DFT results

According to PBEsol+DMFT, rhombohedral LaCuO₃ has a largest lasting moment of a d shell in the paramagnet of 0.107 μB, a largest instantaneous moment of a d shell of 0.941 μB and a mass enhancement of the quasiparticles of 1.317.
According to PBEsol+DMFT, CoSe₂ (space group C2/m, no. 12) (at p = 9 GPa) has a largest lasting moment of a d shell in the paramagnet of 0.173 μB, a largest instantaneous moment of a d shell of 1.362 μB and a mass enhancement of the quasiparticles of 1.292.